Relaxed structures from a DFT study of InAs (F-43m); under a constant hydrostatic pressure of 4 GPa, in tension along [111]

They can include metastable forms, forms that only their symmetry keeps from distorting, and reference structures, such as a clean host or a free molecule. Many lattices were held, and may come from another functional.

The crystal (InAs), relaxed in r2SCAN with its tensile strain held at 1% and its other strains free, under a hydrostatic pressure of 4 GPa:
{"group": "R3m", "cell": {"a": 4.223, "c": 10.475}, "sites": [["As", "3a", 0, 0, 0.2492], ["In", "3a", 0, 0, 0.0008]]}

The crystal (InAs), relaxed in r2SCAN with its tensile strain held at 2.5% and its other strains free, under a hydrostatic pressure of 4 GPa:
{"group": "R3m", "cell": {"a": 4.206, "c": 10.63}, "sites": [["As", "3a", 0, 0, 0.7518], ["In", "3a", 0, 0, 0.9982]]}

The crystal (InAs), relaxed in r2SCAN with its tensile strain held at 5% and its other strains free, under a hydrostatic pressure of 4 GPa:
{"group": "R3m", "cell": {"a": 4.18, "c": 10.89}, "sites": [["As", "3a", 0, 0, 0.2466], ["In", "3a", 0, 0, 0.0034]]}

The crystal (InAs), relaxed in r2SCAN with its tensile strain held at 7.5% and its other strains free, under a hydrostatic pressure of 4 GPa:
{"group": "R3m", "cell": {"a": 4.156, "c": 11.149}, "sites": [["As", "3a", 0, 0, 0.2454], ["In", "3a", 0, 0, 0.0046]]}

The crystal (InAs), relaxed in r2SCAN with its tensile strain held at 10% and its other strains free, under a hydrostatic pressure of 4 GPa:
{"group": "R3m", "cell": {"a": 4.137, "c": 11.408}, "sites": [["As", "3a", 0, 0, 0.7554], ["In", "3a", 0, 0, 0.9946]]}

The crystal (InAs), relaxed in r2SCAN with its tensile strain held at 12.5% and its other strains free, under a hydrostatic pressure of 4 GPa:
{"group": "R3m", "cell": {"a": 4.12, "c": 11.668}, "sites": [["As", "3a", 0, 0, 0.2441], ["In", "3a", 0, 0, 0.0059]]}

The crystal (InAs), relaxed in r2SCAN with its tensile strain held at 15% and its other strains free, under a hydrostatic pressure of 4 GPa:
{"group": "R3m", "cell": {"a": 4.106, "c": 11.927}, "sites": [["As", "3a", 0, 0, 0.7561], ["In", "3a", 0, 0, 0.9939]]}

The crystal (InAs), relaxed in r2SCAN with its tensile strain held at 17.5% and its other strains free, under a hydrostatic pressure of 4 GPa:
{"group": "R3m", "cell": {"a": 4.093, "c": 12.186}, "sites": [["As", "3a", 0, 0, 0.7562], ["In", "3a", 0, 0, 0.9938]]}

The crystal (InAs), relaxed in r2SCAN with its tensile strain held at 25% and its other strains free, under a hydrostatic pressure of 4 GPa:
{"group": "R3m", "cell": {"a": 4.098, "c": 12.964}, "sites": [["As", "3a", 0, 0, 0.2489], ["In", "3a", 0, 0, 0.0011]]}

The crystal (InAs), relaxed in r2SCAN with its tensile strain held at 20% and its other strains free, under a hydrostatic pressure of 4 GPa:
{"group": "R3m", "cell": {"a": 4.09, "c": 12.445}, "sites": [["As", "3a", 0, 0, 0.7549], ["In", "3a", 0, 0, 0.9951]]}

The crystal (InAs), relaxed in r2SCAN with its tensile strain held at 23.75% and its other strains free, under a hydrostatic pressure of 4 GPa:
{"group": "R3m", "cell": {"a": 4.089, "c": 12.834}, "sites": [["As", "3a", 0, 0, 0.2473], ["In", "3a", 0, 0, 0.0027]]}

The crystal (InAs), relaxed in r2SCAN with its tensile strain held at 22.5% and its other strains free, under a hydrostatic pressure of 4 GPa:
{"group": "R3m", "cell": {"a": 4.09, "c": 12.705}, "sites": [["As", "3a", 0, 0, 0.7535], ["In", "3a", 0, 0, 0.9965]]}

The crystal (InAs), relaxed in r2SCAN with its tensile strain held at 21.42% and its other strains free, under a hydrostatic pressure of 4 GPa:
{"group": "R3m", "cell": {"a": 4.089, "c": 12.593}, "sites": [["As", "3a", 0, 0, 0.7542], ["In", "3a", 0, 0, 0.9958]]}

The crystal (InAs), relaxed in PBEsol with its tensile strain held at 1% and its other strains free, under a hydrostatic pressure of 4 GPa:
{"group": "R3m", "cell": {"a": 4.204, "c": 10.431}, "sites": [["As", "3a", 0, 0, 0.2492], ["In", "3a", 0, 0, 0.0008]]}

The crystal (InAs), relaxed in PBEsol with its tensile strain held at 2.5% and its other strains free, under a hydrostatic pressure of 4 GPa:
{"group": "R3m", "cell": {"a": 4.186, "c": 10.586}, "sites": [["As", "3a", 0, 0, 0.2481], ["In", "3a", 0, 0, 0.0019]]}

The crystal (InAs), relaxed in PBEsol with its tensile strain held at 5% and its other strains free, under a hydrostatic pressure of 4 GPa:
{"group": "R3m", "cell": {"a": 4.16, "c": 10.844}, "sites": [["As", "3a", 0, 0, 0.7536], ["In", "3a", 0, 0, 0.9964]]}

The crystal (InAs), relaxed in PBEsol with its tensile strain held at 7.5% and its other strains free, under a hydrostatic pressure of 4 GPa:
{"group": "R3m", "cell": {"a": 4.134, "c": 11.102}, "sites": [["As", "3a", 0, 0, 0.2452], ["In", "3a", 0, 0, 0.0048]]}

The crystal (InAs), relaxed in PBEsol with its tensile strain held at 10% and its other strains free, under a hydrostatic pressure of 4 GPa:
{"group": "R3m", "cell": {"a": 4.114, "c": 11.36}, "sites": [["As", "3a", 0, 0, 0.7558], ["In", "3a", 0, 0, 0.9942]]}

The crystal (InAs), relaxed in PBEsol with its tensile strain held at 12.5% and its other strains free, under a hydrostatic pressure of 4 GPa:
{"group": "R3m", "cell": {"a": 4.092, "c": 11.618}, "sites": [["As", "3a", 0, 0, 0.7565], ["In", "3a", 0, 0, 0.9935]]}

The crystal (InAs), relaxed in PBEsol with its tensile strain held at 15% and its other strains free, under a hydrostatic pressure of 4 GPa:
{"group": "R3m", "cell": {"a": 4.076, "c": 11.876}, "sites": [["As", "3a", 0, 0, 0.757], ["In", "3a", 0, 0, 0.993]]}

The crystal (InAs), relaxed in PBEsol with its tensile strain held at 17.5% and its other strains free, under a hydrostatic pressure of 4 GPa:
{"group": "R3m", "cell": {"a": 4.06, "c": 12.135}, "sites": [["As", "3a", 0, 0, 0.7571], ["In", "3a", 0, 0, 0.9929]]}

The crystal (InAs), relaxed in PBEsol with its tensile strain held at 20% and its other strains free, under a hydrostatic pressure of 4 GPa:
{"group": "R3m", "cell": {"a": 4.042, "c": 12.393}, "sites": [["As", "3a", 0, 0, 0.2428], ["In", "3a", 0, 0, 0.0072]]}

The crystal (InAs), relaxed in PBEsol with its tensile strain held at 25% and its other strains free, under a hydrostatic pressure of 4 GPa:
{"group": "R3m", "cell": {"a": 3.998, "c": 12.909}, "sites": [["As", "3a", 0, 0, 0.2427], ["In", "3a", 0, 0, 0.0073]]}

The crystal (InAs), relaxed in PBEsol with its tensile strain held at 27.5% and its other strains free, under a hydrostatic pressure of 4 GPa:
{"group": "R3m", "cell": {"a": 3.97, "c": 13.167}, "sites": [["As", "3a", 0, 0, 0.7574], ["In", "3a", 0, 0, 0.9926]]}

The crystal (InAs), relaxed in PBEsol with its tensile strain held at 30% and its other strains free, under a hydrostatic pressure of 4 GPa:
{"group": "R3m", "cell": {"a": 3.938, "c": 13.426}, "sites": [["As", "3a", 0, 0, 0.7579], ["In", "3a", 0, 0, 0.9921]]}

The crystal (InAs), relaxed in PBEsol with its tensile strain held at 22.5% and its other strains free, under a hydrostatic pressure of 4 GPa:
{"group": "R3m", "cell": {"a": 4.018, "c": 12.651}, "sites": [["As", "3a", 0, 0, 0.2426], ["In", "3a", 0, 0, 0.0074]]}

The crystal (InAs), relaxed in RPBE with its tensile strain held at 1% and its other strains free, under a hydrostatic pressure of 4 GPa:
{"group": "R3m", "cell": {"a": 4.301, "c": 10.668}, "sites": [["As", "3a", 0, 0, 0.7507], ["In", "3a", 0, 0, 0.9993]]}

The crystal (InAs), relaxed in RPBE with its tensile strain held at 2.5% and its other strains free, under a hydrostatic pressure of 4 GPa:
{"group": "R3m", "cell": {"a": 4.284, "c": 10.826}, "sites": [["As", "3a", 0, 0, 0.7517], ["In", "3a", 0, 0, 0.9983]]}

The crystal (InAs), relaxed in RPBE with its tensile strain held at 5% and its other strains free, under a hydrostatic pressure of 4 GPa:
{"group": "R3m", "cell": {"a": 4.26, "c": 11.09}, "sites": [["As", "3a", 0, 0, 0.2469], ["In", "3a", 0, 0, 0.0031]]}

The crystal (InAs), relaxed in RPBE with its tensile strain held at 7.5% and its other strains free, under a hydrostatic pressure of 4 GPa:
{"group": "R3m", "cell": {"a": 4.238, "c": 11.354}, "sites": [["As", "3a", 0, 0, 0.7542], ["In", "3a", 0, 0, 0.9958]]}

The crystal (InAs), relaxed in RPBE with its tensile strain held at 10% and its other strains free, under a hydrostatic pressure of 4 GPa:
{"group": "R3m", "cell": {"a": 4.218, "c": 11.619}, "sites": [["As", "3a", 0, 0, 0.7549], ["In", "3a", 0, 0, 0.9951]]}

The crystal (InAs), relaxed in RPBE with its tensile strain held at 12.5% and its other strains free, under a hydrostatic pressure of 4 GPa:
{"group": "R3m", "cell": {"a": 4.203, "c": 11.883}, "sites": [["As", "3a", 0, 0, 0.2446], ["In", "3a", 0, 0, 0.0054]]}

The crystal (InAs), relaxed in RPBE with its tensile strain held at 15% and its other strains free, under a hydrostatic pressure of 4 GPa:
{"group": "R3m", "cell": {"a": 4.188, "c": 12.147}, "sites": [["As", "3a", 0, 0, 0.7554], ["In", "3a", 0, 0, 0.9946]]}

The crystal (InAs), relaxed in RPBE with its tensile strain held at 17.5% and its other strains free, under a hydrostatic pressure of 4 GPa:
{"group": "R3m", "cell": {"a": 4.18, "c": 12.411}, "sites": [["As", "3a", 0, 0, 0.7549], ["In", "3a", 0, 0, 0.9951]]}

The crystal (InAs), relaxed in RPBE with its tensile strain held at 22.5% and its other strains free, under a hydrostatic pressure of 4 GPa:
{"group": "R3m", "cell": {"a": 4.178, "c": 12.939}, "sites": [["As", "3a", 0, 0, 0.752], ["In", "3a", 0, 0, 0.998]]}

The crystal (InAs), relaxed in RPBE with its tensile strain held at 20% and its other strains free, under a hydrostatic pressure of 4 GPa:
{"group": "R3m", "cell": {"a": 4.176, "c": 12.675}, "sites": [["As", "3a", 0, 0, 0.2462], ["In", "3a", 0, 0, 0.0038]]}
